{"formula": "ScInAlN3", "sg": "P3m1", "case": "+1.5% uniaxial strain along [11-20]", "xc": "r²SCAN", "hole effective mass m_h* harmonically averaged over directions [m_e]": 0.809, "strain energy E_s [meV per atom]": 2.416, "uniaxial stress (tension positive) [GPa]": 4.727}
{"formula": "tetragonal Cs2Sn2BrCl5", "sg": "I4/mmm, tetragonal", "xc": "PBEsol", "hole effective mass m_h* harmonically averaged over directions [m_e]": 0.053}
{"formula": "TiO2", "sg": "Fm-3m", "case": "on the lattice of HfO2", "xc": "PBEsol", "hole effective mass m_h* harmonically averaged over directions [m_e]": 0.566, "observed": "unstrained TiO2 (anatase, I41/amd): hole mass = 0.8 m_e"}
{"formula": "cubic Mg4TeSe3", "sg": "P-43m, cubic", "xc": "TASK", "remark": "doubtful", "hole effective mass m_h* harmonically averaged over directions [m_e]": 0.655}
{"formula": "CsSr2AsI2", "sg": "P-6m2", "xc": "PBE", "hole effective mass m_h* harmonically averaged over directions [m_e]": 0.731, "polycrystalline shear modulus in the Voigt-Reuss-Hill approximation [GPa]": 11.95, "Hill-averaged Young's modulus [GPa]": 30.06, "elastic tensor component C11 [GPa]": 35.77, "elastic tensor component C12 [GPa]": 15.40}
{"formula": "tetragonal WO3", "sg": "P-421m, tetragonal", "case": "+2% (001) biaxial strain", "xc": "LDA", "hole effective mass m_h* harmonically averaged over directions [m_e]": 1.653}
{"formula": "Cs2Tl2Br3Cl3", "sg": "Fmm2", "case": "-1.6% uniaxial strain along [010]", "xc": "r2SCAN+D4", "hole effective mass m_h* harmonically averaged over directions [m_e]": 0.481}
{"formula": "tetragonal La3Ti2N3O4", "sg": "I-4m2, tetragonal", "case": "-1% axial strain in the [110] direction", "xc": "PBE", "hole effective mass m_h* harmonically averaged over directions [m_e]": 0.624, "strain energy E_s [meV per atom]": 1.032, "uniaxial stress (tension positive) [GPa]": -2.357}
{"formula": "triclinic Zr3Se2S4", "sg": "P-1, triclinic", "xc": "PBEsol", "hole effective mass m_h* harmonically averaged over directions [m_e]": 0.681}
{"formula": "PbFI", "sg": "P4/nmm", "xc": "SCAN", "remark": "doubtful", "hole effective mass m_h* harmonically averaged over directions [m_e]": 0.822}
{"formula": "24R-SiC", "sg": "R3m, rhombohedral", "case": "+0.5% (0001) biaxial strain", "xc": "GFN1-xTB (tight binding)", "hole effective mass m_h* harmonically averaged over directions [m_e]": 0.917, "observed": "unstrained SiC (6H, P63mc): hole mass = 1 m_e (single overall value)"}
{"formula": "monoclinic SnGeSi2O8", "sg": "C2, monoclinic", "case": "+0.8% axial strain in the [100] direction", "xc": "r²SCAN", "hole effective mass m_h* harmonically averaged over directions [m_e]": 3.393}
{"formula": "orthorhombic SnPbHf2O6", "sg": "Amm2, orthorhombic", "case": "+2% (010) biaxial strain, out-of-plane dimension fixed", "xc": "r²SCAN", "hole effective mass m_h* harmonically averaged over directions [m_e]": 0.665, "average in-plane normal stress (+ tensile, − compressive) [GPa]": 5.975}
{"formula": "monoclinic MnCl2", "sg": "C2/m, monoclinic", "case": "-3% (001) biaxial strain, out-of-plane dimension fixed", "xc": "rev-vdW-DF2", "remark": "doubtful", "hole effective mass m_h* harmonically averaged over directions [m_e]": 1.566}
{"formula": "monoclinic InAlO3", "sg": "C2/m, monoclinic", "xc": "PBE", "remark": "doubtful", "hole effective mass m_h* harmonically averaged over directions [m_e]": 0.875}
{"formula": "orthorhombic KSn3P3", "sg": "Pnma, orthorhombic", "case": "under uniaxial strain of -3.6% in the [010] direction, other dimensions fixed", "xc": "PBE", "hole effective mass m_h* harmonically averaged over directions [m_e]": 0.841, "uniaxial stress (tension positive) [GPa]": -3.112}
{"formula": "rhombohedral CdPtF6", "sg": "R-3m, rhombohedral", "xc": "PBE", "remark": "doubtful", "hole effective mass m_h* harmonically averaged over directions [m_e]": 5.772}
{"formula": "tetragonal Al4P3As", "sg": "I-42m, tetragonal", "case": "-0.5% (001) biaxial strain", "xc": "PBEsol", "hole effective mass m_h* harmonically averaged over directions [m_e]": 0.327, "strain energy E_s [meV per atom]": 0.426, "average in-plane normal stress (+ tensile, − compressive) [GPa]": -0.613}
{"formula": "wurtzite CdS", "sg": "P63mc", "xc": "r²SCAN", "hole effective mass m_h* harmonically averaged over directions [m_e]": 0.401, "observed": "hole mass = 0.8 m_e (300 K)"}
{"formula": "orthorhombic Cu2InAlO4", "sg": "Imm2, orthorhombic", "xc": "r²SCAN", "remark": "doubtful", "hole effective mass m_h* harmonically averaged over directions [m_e]": 3.290}
{"formula": "orthorhombic SnPbZr2O6", "sg": "Pmm2, orthorhombic", "case": "under uniaxial strain of +1.5% in the [010] direction, other dimensions fixed", "xc": "PBE", "hole effective mass m_h* harmonically averaged over directions [m_e]": 0.614, "strain energy E_s [meV per atom]": 1.799, "uniaxial stress (tension positive) [GPa]": 2.900}
{"formula": "Sr2ZrTiO6", "sg": "Amm2", "xc": "LDA", "remark": "doubtful", "hole effective mass m_h* harmonically averaged over directions [m_e]": 1.357}
{"formula": "In2GaAlO6", "sg": "P-6m2", "case": "-2% biaxial strain in the (11-20) plane", "xc": "PBEsol", "remark": "doubtful", "hole effective mass m_h* harmonically averaged over directions [m_e]": 1.712}
{"formula": "hexagonal BiTaC2", "sg": "P63mc, hexagonal", "case": "cell parameters taken from BiVC2", "xc": "r2SCAN+D3(BJ)", "hole effective mass m_h* harmonically averaged over directions [m_e]": 0.359}
{"formula": "chalcopyrite ZnGeAs2", "xc": "PBE+D3(BJ)", "remark": "doubtful: the gap is so narrow that the bands may be inverted", "hole effective mass m_h* harmonically averaged over directions [m_e]": 0.043, "observed": "hole mass = 0.4 m_e (chalcopyrite)"}
{"formula": "β-InGaO3", "case": "at a pressure of 10 GPa", "xc": "PBE", "remark": "doubtful", "hole effective mass m_h* harmonically averaged over directions [m_e]": 2.586}
{"formula": "rhombohedral BaTiO3", "sg": "R3m", "case": "-2.4% biaxial strain in the (0001) plane", "xc": "GLLB-SC", "hole effective mass m_h* harmonically averaged over directions [m_e]": 2.108}
{"formula": "monoclinic BaPI", "sg": "Cc, monoclinic", "xc": "PBE", "remark": "doubtful: the gap is so narrow that the bands may be inverted", "hole effective mass m_h* harmonically averaged over directions [m_e]": 1.918}
{"formula": "half-Heusler TaFeSb", "sg": "F-43m", "xc": "PBE", "hole effective mass m_h* harmonically averaged over directions [m_e]": 0.957, "polycrystalline shear modulus in the Voigt-Reuss-Hill approximation [GPa]": 90.08, "Hill-averaged Young's modulus [GPa]": 230.8, "elastic tensor component C11 [GPa]": 326.0, "elastic tensor component C12 [GPa]": 100.6}
{"formula": "rhombohedral PbLa2ZrO6", "sg": "R32, rhombohedral", "xc": "PBEsol", "hole effective mass m_h* harmonically averaged over directions [m_e]": 2.135}
{"formula": "rhombohedral ZnSnO3", "sg": "R32, rhombohedral", "case": "cell parameters taken from CdSnO3", "xc": "PBE", "remark": "doubtful", "hole effective mass m_h* harmonically averaged over directions [m_e]": 2.611}
{"formula": "orthorhombic HfSiO4", "sg": "Ima2, orthorhombic", "xc": "r²SCAN", "remark": "doubtful", "hole effective mass m_h* harmonically averaged over directions [m_e]": 2.132}